When GaHf3N2 (#194) is calculated with r2SCAN meta-GGA, the real part ε1 of the complex permittivity for 633 nm light is -2.8 and the dielectric loss factor ε″ at 633 nm wavelength is 27.
When La2AlGe2 (#12) is calculated with r2SCAN meta-GGA, the aluminum electric field gradient (Vzz) is -1.36 ×10²¹ V/m², the EFG asymmetry parameter η at the Al site is 0.59, the magnitude of e²qQ/h at the Al site is 4.83 MHz and the maximum aluminum nuclear quadrupole resonance (NQR) frequency is 1.37 MHz.
When CaGaAl2 (#62) is calculated with r2SCAN meta-GGA, the abs. cross section per particle volume (small sphere in water, 400–700 nm) is 10 μm²/μm³ and the abs. cross section per particle volume (small sphere in water, 700–1350 nm) is 4.6 μm²/μm³.
When K2CaCu3F12 (#12) is calculated with r2SCAN meta-GGA, the average volume per atom is 14 Å³/atom.
We ran r2SCAN+U on LiCoBO3 (P-1) and found that its lithium electric field gradient (Vzz) is 0.11 ×10²¹ V/m², its EFG asymmetry parameter η at the Li site is 0.44, its magnitude of e²qQ/h at the Li site is 0.107 MHz, its maximum lithium nuclear quadrupole resonance (NQR) frequency is 0.055 MHz, its cobalt electric field gradient (Vzz) is -4.98 ×10²¹ V/m² and its EFG asymmetry parameter η at the Co site is 0.13.
When Cs2TcCl4F2 (#12) is calculated with r2SCAN+rVV10 shifted to the HSE06 gap, the long-wavelength limit of the optical refractive index n∞ is 1.78, the ion-clamped dielectric constant is 3.17, the refractive index at 589 nm is 1.82, the birefringence in the long-wavelength limit is 0.157, the 589 nm birefringence is 0.186 and the reciprocal dispersive power is 25.
We ran r2SCAN meta-GGA on cubic Laves phase ZrZn2 and found that its formation energy per atom is -0.4 eV per atom. Measurements on it find a formation enthalpy of -148 kJ/mol (298 K).
We ran r2SCAN meta-GGA on Cu3FeCr8Se16 (#115) and found that its per-atom electron population of the occupied Se(4p) states is 4.6 and its occupied Se 4p band center relative to the Fermi level is -3.11 eV.